When HBO2 [P212121] is calculated with r²SCAN, the ΔHf is -1.98 eV atom⁻¹. As measured, HBO2 (phase not stated) has a formation enthalpy of -794.25 kJ/mol (298.15 K). When Rb₂NiP₂ [No. 51] is calculated with r²SCAN, the ΔHf is -0.52 eV atom⁻¹. When PrFeSi₂ [No. 63] is calculated with PBE, the ΔHf is -0.63 eV atom⁻¹. We ran HSE06 on Sr₂TiSiN₄ [No. 82] and found that its ΔHf is -1.24 eV atom⁻¹. When MnReI₆ [No. 162] is calculated with r²SCAN+U+rVV10, the ΔHf is -0.32 eV atom⁻¹. When HfO₂ [No. 87] is calculated with r²SCAN, the ΔHf is -3.66 eV atom⁻¹. Measurements on HfO2 (phase not stated) find a formation enthalpy of -271.5 kcal/mol (298 K). We ran r²SCAN+rVV10 on La₂SnTe₄ [No. 122] and found that its ΔHf is -1.38 eV atom⁻¹. We ran r²SCAN on La₃Mn₂Fe₃O₁₂ [No. 146] and found that its ΔHf is -2.58 eV atom⁻¹. We ran r²SCAN+rVV10 on RbCo₂GeO₆ [No. 149] and found that its ΔHf is -1.61 eV atom⁻¹. We ran r²SCAN+rVV10 on tetragonal Na₃PS₄ and found that its ΔHf is -1.06 eV atom⁻¹. When Na₃GdCl₆ [No. 148] is calculated with PBE, the ΔHf is -2.04 eV atom⁻¹. We ran r²SCAN on Gd₆C₂O₅ [No. 166] and found that its ΔHf is -2.52 eV atom⁻¹.